Simulation summary

Crystal	System	Theory	Remark	Infrared intensity (per cell, field normal to the surface) [km/mol]
pristine Si(001)(2×1)	band of the Si-H stretch of SiH bonded to three Si (one mode per cell) at the reacting site after the step AsH3(g) → AsH2* + H* (at the two atoms of one dimer (bare Si and bare Si)), supercell cross-section 2.4 nm²	rev-vdW-DF2	not checked against measurements; the product may have lower forms	12
silylated α-cristobalite SiO2(101) (OSiMe3 coverage 2.4 nm⁻², OH coverage 2.4 nm⁻²)	band of the antisymmetric deformation of CH3 bonded to Si (24 modes per cell), supercell cross-section 1.6 nm²	r²SCAN+rVV10	not checked against measurements; one of several forms of this termination	17